Relaxed structures from a DFT study of the reaction Sb(CH3)3(g) → Sb(CH3)2* + CH3* (dissociative adsorption; the two halves go to facing atoms of two dimer rows) at whichever two nearby dimer atoms give the lowest path (bare Ge and bare Ge) on clean Ge(001)-2×1

They can include metastable forms and reference structures, such as a clean host or a free molecule. Learned potentials proposed many of the starting structures, and made any amorphous part.

A slab (C3Ge112H41Sb), relaxed in r2SCAN+rVV10 with the first 64 atoms held:
157
Lattice="16.001 0 0 0 16.001 0 0 0 27.5" pbc="T T F"
H 2 0.829 6
H 6 0.829 6
H 10.001 0.829 6
H 14.001 0.829 6
H 2 3.171 6
H 6 3.171 6
H 10.001 3.171 6
H 14.001 3.171 6
H 2 4.829 6
H 6 4.829 6
H 10.001 4.829 6
H 14.001 4.829 6
H 2 7.171 6
H 6 7.171 6
H 10.001 7.171 6
H 14.001 7.171 6
H 2 8.83 6
H 6 8.83 6
H 10.001 8.83 6
H 14.001 8.83 6
H 2 11.172 6
H 6 11.172 6
H 10.001 11.172 6
H 14.001 11.172 6
H 2 12.83 6
H 6 12.83 6
H 10.001 12.83 6
H 14.001 12.83 6
H 2 15.172 6
H 6 15.172 6
H 10.001 15.172 6
H 14.001 15.172 6
Ge 2 2 7
Ge 6 2 7
Ge 10.001 2 7
Ge 14.001 2 7
Ge 2 6 7
Ge 6 6 7
Ge 10.001 6 7
Ge 14.001 6 7
Ge 2 10.001 7
Ge 6 10.001 7
Ge 10.001 10.001 7
Ge 14.001 10.001 7
Ge 2 14.001 7
Ge 6 14.001 7
Ge 10.001 14.001 7
Ge 14.001 14.001 7
Ge 0 2 8.414
Ge 4 2 8.414
Ge 8.001 2 8.414
Ge 12.001 2 8.414
Ge 0 6 8.414
Ge 4 6 8.414
Ge 8.001 6 8.414
Ge 12.001 6 8.414
Ge 0 10.001 8.414
Ge 4 10.001 8.414
Ge 8.001 10.001 8.414
Ge 12.001 10.001 8.414
Ge 0 14.001 8.414
Ge 4 14.001 8.414
Ge 8.001 14.001 8.414
Ge 12.001 14.001 8.414
Ge 4.064 0 9.825
Ge 7.989 -0.001 9.828
Ge 12.061 -0.001 9.826
Ge 15.987 0.001 9.827
Ge 4.019 3.999 9.824
Ge 7.94 4 9.825
Ge 12.012 3.997 9.822
Ge 15.941 4 9.823
Ge 4.067 8 9.824
Ge 7.979 7.999 9.821
Ge 12.049 8 9.82
Ge 15.99 8 9.823
Ge 4.02 12.001 9.824
Ge 7.94 12.003 9.825
Ge 12.013 12.004 9.82
Ge 15.943 12.002 9.822
Ge 2.032 0.001 11.147
Ge 1.972 3.996 11.141
Ge 9.974 3.999 11.146
Ge 2.035 8 11.142
Ge 10.019 7.994 11.141
Ge 1.973 12.003 11.14
Ge 9.975 11.994 11.143
Ge 10.034 15.994 11.156
Ge 6.03 -0.001 11.334
Ge 14.027 0.003 11.333
Ge 5.973 4.006 11.335
Ge 13.97 3.998 11.324
Ge 6.028 8 11.339
Ge 14.021 8.003 11.313
Ge 5.973 11.995 11.334
Ge 13.972 12.011 11.32
Ge 1.996 2.001 12.538
Ge 9.993 1.999 12.54
Ge 2.005 5.995 12.525
Ge 9.955 5.993 12.519
Ge 2.004 10.004 12.528
Ge 9.949 9.997 12.509
Ge 1.998 13.999 12.533
Ge 9.997 13.989 12.543
Ge 5.996 2.002 12.792
Ge 13.995 2.005 12.795
Ge 6.015 5.998 12.806
Ge 14.009 6.005 12.775
Ge 6.015 10.003 12.804
Ge 14.011 10.005 12.765
Ge 5.999 13.997 12.794
Ge 13.998 14.003 12.794
Ge 11.894 9.968 14.044
Ge 3.909 1.875 14.132
Ge 11.907 1.868 14.136
Ge 0.081 2.134 14.132
Ge 8.079 2.129 14.137
Ge 0.095 5.873 14.11
Ge 8.114 5.92 14.126
Ge 11.898 6.047 14.074
Ge 3.913 6.134 14.128
Ge 3.915 9.871 14.128
Ge 0.091 10.136 14.111
Ge 8.114 10.081 14.123
Ge 0.085 13.873 14.129
Ge 8.083 13.865 14.14
Ge 3.909 14.13 14.131
Ge 11.915 14.149 14.14
Ge 0.982 0.003 14.917
Ge 8.981 -0.001 14.922
Ge 3.008 4.007 14.918
Ge 10.958 3.968 14.937
Ge 0.977 8.004 14.917
Ge 3.008 11.998 14.917
Ge 10.972 12.045 14.934
Ge 8.658 8.002 15.321
Ge 11.166 8.015 15.363
Ge 3.371 0.002 15.742
Ge 11.373 0.008 15.75
Ge 0.613 4.011 15.74
Ge 8.577 4.02 15.731
Ge 3.369 8.003 15.744
Ge 0.612 11.996 15.738
Ge 8.586 11.974 15.734
H 14.394 8.592 16.295
H 14.443 6.867 16.767
C 14.246 7.883 17.111
H 12.736 10.598 17.092
H 6.934 7.985 17.191
C 8.025 8.005 17.186
H 8.404 7.127 17.709
H 8.367 8.908 17.693
Sb 12.187 8.017 17.799
H 14.913 8.124 17.939
C 12.214 10.183 17.955
H 11.192 10.563 17.991
H 12.734 10.467 18.869

A slab (C3Ge112H41Sb), relaxed in r2SCAN+rVV10 with the first 64 atoms held:
157
Lattice="16.001 0 0 0 16.001 0 0 0 27.5" pbc="T T F"
H 2 0.829 6
H 6 0.829 6
H 10.001 0.829 6
H 14.001 0.829 6
H 2 3.171 6
H 6 3.171 6
H 10.001 3.171 6
H 14.001 3.171 6
H 2 4.829 6
H 6 4.829 6
H 10.001 4.829 6
H 14.001 4.829 6
H 2 7.171 6
H 6 7.171 6
H 10.001 7.171 6
H 14.001 7.171 6
H 2 8.83 6
H 6 8.83 6
H 10.001 8.83 6
H 14.001 8.83 6
H 2 11.172 6
H 6 11.172 6
H 10.001 11.172 6
H 14.001 11.172 6
H 2 12.83 6
H 6 12.83 6
H 10.001 12.83 6
H 14.001 12.83 6
H 2 15.172 6
H 6 15.172 6
H 10.001 15.172 6
H 14.001 15.172 6
Ge 2 2 7
Ge 6 2 7
Ge 10.001 2 7
Ge 14.001 2 7
Ge 2 6 7
Ge 6 6 7
Ge 10.001 6 7
Ge 14.001 6 7
Ge 2 10.001 7
Ge 6 10.001 7
Ge 10.001 10.001 7
Ge 14.001 10.001 7
Ge 2 14.001 7
Ge 6 14.001 7
Ge 10.001 14.001 7
Ge 14.001 14.001 7
Ge 0 2 8.414
Ge 4 2 8.414
Ge 8.001 2 8.414
Ge 12.001 2 8.414
Ge 0 6 8.414
Ge 4 6 8.414
Ge 8.001 6 8.414
Ge 12.001 6 8.414
Ge 0 10.001 8.414
Ge 4 10.001 8.414
Ge 8.001 10.001 8.414
Ge 12.001 10.001 8.414
Ge 0 14.001 8.414
Ge 4 14.001 8.414
Ge 8.001 14.001 8.414
Ge 12.001 14.001 8.414
Ge 4.053 0.003 9.816
Ge 7.983 0.001 9.819
Ge 15.984 0.001 9.822
Ge 4.022 4.002 9.833
Ge 7.946 4.001 9.832
Ge 12.01 3.996 9.827
Ge 15.939 4 9.821
Ge 4.055 7.997 9.82
Ge 7.981 8.001 9.827
Ge 12.046 8.007 9.836
Ge 15.979 8 9.823
Ge 4.016 11.999 9.823
Ge 7.957 11.999 9.823
Ge 12.032 12.002 9.814
Ge 15.94 12.002 9.821
Ge 12.059 15.998 9.825
Ge 2.028 0.004 11.144
Ge 10.019 0.005 11.145
Ge 1.969 4.002 11.143
Ge 2.026 7.997 11.14
Ge 1.971 12.001 11.142
Ge 9.997 11.986 11.136
Ge 9.976 4.015 11.164
Ge 10.005 7.997 11.173
Ge 6.02 0.018 11.311
Ge 14.031 0 11.327
Ge 5.982 4.017 11.347
Ge 13.971 4.001 11.322
Ge 6.019 7.974 11.323
Ge 14.026 7.999 11.327
Ge 5.985 11.989 11.316
Ge 13.979 12 11.329
Ge 2.002 2.003 12.534
Ge 10.015 1.998 12.543
Ge 1.995 6.001 12.536
Ge 1.994 9.999 12.527
Ge 2.004 14.002 12.529
Ge 10.081 13.987 12.504
Ge 9.974 6 12.563
Ge 10.067 10.02 12.555
Ge 5.959 14.007 12.743
Ge 5.999 2.003 12.792
Ge 14.006 2.002 12.783
Ge 6.032 6.005 12.838
Ge 13.977 5.994 12.781
Ge 5.974 9.984 12.766
Ge 13.985 9.996 12.783
Ge 14.006 14.007 12.785
Ge 8.062 14.016 14.044
Ge 3.913 1.879 14.132
Ge 11.929 1.89 14.135
Ge 0.087 2.131 14.127
Ge 8.086 2.154 14.135
Ge 0.065 5.862 14.113
Ge 3.91 6.137 14.13
Ge 11.909 6.171 14.132
Ge 8.07 9.843 14.081
Ge 3.9 9.861 14.127
Ge 11.927 9.86 14.146
Ge 0.072 10.134 14.107
Ge 0.091 13.874 14.12
Ge 3.908 14.136 14.133
Ge 11.924 14.099 14.12
Ge 8.137 5.941 14.171
Ge 0.988 0.002 14.914
Ge 9.087 0.065 14.91
Ge 3.011 4.01 14.919
Ge 11.023 4.03 14.896
Ge 0.945 7.997 14.887
Ge 8.947 11.932 14.903
Ge 3.02 11.998 14.912
Ge 11.436 11.988 15.285
Ge 8.888 7.945 15.434
Ge 3.38 0.009 15.746
Ge 0.617 4.005 15.738
Ge 8.649 4.018 15.72
Ge 3.318 7.999 15.734
Ge 0.626 11.996 15.726
Ge 11.455 15.989 15.727
Ge 11.442 8.009 15.787
H 5.899 6.62 16.545
H 5.916 9.58 16.463
C 11.794 12.015 17.219
C 6.43 9.757 17.408
H 6.991 10.69 17.355
H 12.875 12.029 17.366
C 6.3 6.568 17.557
H 6.759 5.594 17.719
H 11.382 11.121 17.685
H 11.359 12.906 17.67
Sb 7.787 8.118 17.854
H 5.696 9.825 18.211
H 5.493 6.72 18.274
